short-circuited W(111)/Hf0.5Zr0.5O2(001)/W(111) capacitor with a polar Pca2_1 film, 8 cation planes thick, ordered alloy, bcc W strained to fit the film, abrupt single-domain model, polarization counted from cubic fluorite by r2SCAN+rVV10 (remark: not checked against measurements; the electrode is strained by up to 6.7%) -> zero-field OOP polarization of the mid-film geometry (ref. cubic fluorite) 62.8 μC/cm2, D (mid-film) 64.4 μC/cm2, out-of-plane strain at the film centre with respect to bulk constrained to the same in-plane lattice -0.5 %
short-circuited TiB2(0001)/Hf0.5Zr0.5O2(001)/TiB2(0001) capacitor with a polar Pca2_1 film and B-terminated electrodes, 8 cation planes thick, ordered alloy, AlB2-type TiB2 strained to fit the film, abrupt single-domain model, polarization counted from cubic fluorite by r2SCAN+rVV10 (remark: not checked against measurements) -> zero-field OOP polarization of the mid-film geometry (ref. cubic fluorite) 65.8 μC/cm2, D (mid-film) 67.4 μC/cm2, out-of-plane strain at the film centre with respect to bulk constrained to the same in-plane lattice -0.8 %, bulk-averaged out-of-plane polar cation–anion offset Δz_bulk 0.29 angstrom